Calculations on MgHg4Te5 (space group I-4) with r2SCAN+rVV10 yield a net magnetic moment μ of 0.00 μ_B/atom. Calculations on pyrochlore Bi$_2$Ti$_2$O$_7$ with HSE06 yield a net magnetic moment μ of 0.00 μ_B/atom. With r2SCAN, we obtain for HfRh$_3$B (space group Pm$\bar{3}$m) a net magnetic moment μ of 0.00 μ_B/atom. With r2SCAN+rVV10, we obtain for perovskite BaZrS$_3$ (space group Pnma) a net magnetic moment μ of 0.00 μ_B/atom. With r2SCAN+rVV10, we obtain for Ba2CeAg2S5 (space group C2/m) a net magnetic moment μ of 0.00 μ_B/atom. With r2SCAN, we obtain for MnPt2Se6 (space group C2/m) a net magnetic moment μ of 0.00 μ_B/atom. Calculations on MgBe2Se3 (space group Cmc21) with HSE06 yield a net magnetic moment μ of 0.00 μ_B/atom. Calculations on chalcopyrite CuGaTe$_2$ with r2SCANh yield a net magnetic moment μ of 0.00 μ_B/atom.